4H-SiC (P63mc), Al on Si's site, on the hexagonal site of Si, net spin 1 μB at charge 0 and 0 μB at charge -1
functional: DD-r²SCAN
remark: such values missed their lab check
effective vibrational energy ħΩ of the charge 0 state along the 0/-1 configuration coordinate: 44 meV
ΔE_rel at q = -1, initial geometry q = 0: 0.25 eV
Huang-Rhys parameter for charge state -1, from the relaxed geometry of charge state 0: 3.1
effective vibrational energy ħΩ of the charge -1 state along the 0/-1 configuration coordinate: 71 meV
PL FWHM (0 K, electron capture, initial charge 0): 0.39 eV

monoclinic ZrO2, missing zirconium atom (VZr), spin magnetic moments of 0 and 1 μB in charge states -2 and -3, respectively, metastable in charge state -2
functional: hybrid DFT (HSE06)
remark: one charge is never the lowest (negative U); one vibration describes it poorly; such values missed their lab check
effective vibrational energy ħΩ of the charge -2 state along the -2/-3 configuration coordinate: 50 meV
effective vibrational energy ħΩ of the charge -3 state along the -2/-3 configuration coordinate: 30 meV